First-principles data

Mg2RuO4 (space group P4_122), bands: r2scan, kelvin: 600 by r²SCAN+DMFT on the frontier bands at 600 K -> instantaneous on-site magnetic moment along a single axis from dynamical mean-field theory applied to the frontier bands 1.99 μB
Mg4VO5 (space group C2/m), bands: r2scan, kelvin: 600 by r²SCAN+DMFT on the frontier bands at 600 K -> instantaneous on-site magnetic moment along a single axis from dynamical mean-field theory applied to the frontier bands 2.99 μB
ZrVO4 (space group P2/c) by r²SCAN+DMFT on the frontier bands at 600 K -> instantaneous on-site magnetic moment along a single axis from dynamical mean-field theory applied to the frontier bands 1 μB
pyrochlore Dy2Mo2O7, u: 3.1, j: 0.32, bands: r2scan, kelvin: 600 by r²SCAN+DMFT on the frontier bands at 600 K with U = 3.1 eV and J = 0.32 eV (remark: 4f moments left out) -> instantaneous on-site magnetic moment along a single axis from dynamical mean-field theory applied to the frontier bands 1.97 μB
β-VTeO4 by r²SCAN+DMFT on the frontier bands at 600 K -> instantaneous on-site magnetic moment along a single axis from dynamical mean-field theory applied to the frontier bands 1 μB
Ruddlesden–Popper Sr3V2O7 (space group I4/mmm), u: 3.8, j: 0.52, bands: r2scan, kelvin: 600 by r²SCAN+DMFT on the frontier bands at 600 K with U = 3.8 eV and J = 0.52 eV -> instantaneous on-site magnetic moment along a single axis from dynamical mean-field theory applied to the frontier bands 1.01 μB
Ga4VO8 (space group C2/m) by r²SCAN+DMFT on the frontier bands at 600 K -> instantaneous on-site magnetic moment along a single axis from dynamical mean-field theory applied to the frontier bands 1 μB
V2Si2O7 (space group P-1), u: 4.6, j: 0.5, bands: r2scan, kelvin: 600 by r²SCAN+DMFT on the frontier bands at 600 K with U = 4.6 eV and J = 0.5 eV -> instantaneous on-site magnetic moment along a single axis from dynamical mean-field theory applied to the frontier bands 2 μB